Calculated properties

[RPBE on rescaled r²SCAN geometries] Cu in Fm-3m, #225, pair of substitutional aluminum (replacing copper) and interstitial hydrogen atoms, 3.14 Å pair in a 108-site cell, 3 host atoms common to both first shells, H–Cu coordination number 6 (remark: not checked against measurements): E_bind (> 0 attractive, < 0 repulsive) = -0.008 eV